clean (111) surface of copper, reaction [C6H5N]H* + AlH3(NMe3) → [C6H5N]AlH2(NMe3)* + H2 (AlH3(NMe3) = trihydrido(trimethylamine)aluminium) at a full inhibitor layer of aniline (bound by aniline → C6H6N* + ½ H2; 5.4 per nm²), 1.48 nm² cell
functional: rev-vdW-DF2//r2SCAN+rVV10
remark: not checked against measurements; from a constrained structure, not a true saddle
energy of the transition state with respect to the separated reactants: 4.07 eV
energy barrier with respect to the adsorbed state: 4.38 eV

pristine TiN(100), reaction AlHMe2 → C2H6Al* + H* (by C-H scission, on the surface's metal atoms; AlHMe2 = hydridodimethylaluminium) at a full inhibitor layer of butanethiol (bound by BuSH → C4H9S* + ½ H2; 5.6 per nm²), 1.78 nm² cell
functional: rev-vdW-DF2//r2SCAN+rVV10
remark: not checked against measurements; an unconfirmed saddle; other bonds change too; the inhibitors move aside, over an unknown barrier; the reference layer relaxed to a lower form
energy of the transition state with respect to the separated reactants: 1.91 eV
ΔE$_{TS}$ = E$_{TS}$(with inhibitor) − E$_{TS}$(without inhibitor), best site on each surface: 2.30 eV

clean (0001) surface of ruthenium, reaction [C8H17O3P]H* + Hf(NMe2)4 → [C8H17O3P]Hf(NMe2)3* + HNMe2 (Hf(NMe2)4 = tetrakis(dimethylamido)hafnium) at a full inhibitor layer of octylphosphonic acid (bound by OctPO3H2 → PC8H18O3* + ½ H2; 5.7 per nm²), less one molecule per cell,, 1.57 nm² cell
functional: optB88-vdW//r2SCAN+rVV10
remark: not checked against measurements; a lower path may exist; from a constrained structure, not a true saddle; the reference layer relaxed to a lower form
energy of the transition state with respect to the separated reactants: 5.08 eV
energy barrier with respect to the adsorbed state: 6.09 eV

a-HfO$_{2}$ slab with 6.7 surface OH per nm², reaction O-H* + Hf(NEtMe)4 → O-Hf(NEtMe)3* + HNEtMe (Hf(NEtMe)4 = tetrakis(ethylmethylamido)hafnium) at a full inhibitor layer of ethanol (bound by EtOH + OH* → C2H5O* + H2O; 5.9 per nm²), 1.19 nm² cell
functional: HSE06-D3(BJ)//r2SCAN+rVV10
remark: not checked against measurements; a lower path may exist; from a constrained structure, not a true saddle; one patch of a glass that a learned potential made
energy of the transition state with respect to the separated reactants: 4.55 eV
ΔE$_{TS}$ = E$_{TS}$(with inhibitor) − E$_{TS}$(without inhibitor), best site on each surface: 6.74 eV

bare W(110), reaction Hf(NMe2)4 → Hf(NMe2)3* + NMe2* (Hf(NMe2)4 = tetrakis(dimethylamido)hafnium) at a full inhibitor layer of 1-hexene (bound by BuCHCH2 → C6H11* + ½ H2; 3.4 per nm²), less one molecule per cell,, 1.48 nm² cell
functional: optB88-vdW//r2SCAN+rVV10
remark: not checked against measurements
energy of the transition state with respect to the separated reactants: 0.80 eV
energy barrier with respect to the adsorbed state: 1.96 eV
ΔE$_{TS}$ = E$_{TS}$(with inhibitor) − E$_{TS}$(without inhibitor), best site on each surface: 3.76 eV
ΔE$_{rxn}$ (separated reactants → adsorbed products): 0.61 eV

a-SiO$_{2}$ slab with 4.1 surface OH per nm², reaction [C4H12NSi]* + CoCp(CO)2 → [C4H12NSi]Co(C5H5)(CO)* + CO (CoCp(CO)2 = dicarbonyl(cyclopentadienyl)cobalt) at a full inhibitor layer of bis(dimethylamino)dimethylsilane (bound by SiMe2(NMe2)2 + H* → SiC4H12N* + C2H7N; 2.1 per nm²), less one molecule per cell,, 1.45 nm² cell
functional: HSE06-D3(BJ)//r2SCAN+rVV10
remark: not checked against measurements; its electronic state is in doubt; one patch of a glass that a learned potential made; the reference layer relaxed to a lower form; the slab has a lower form
energy of the transition state with respect to the separated reactants: 1.16 eV
energy barrier with respect to the adsorbed state: 1.85 eV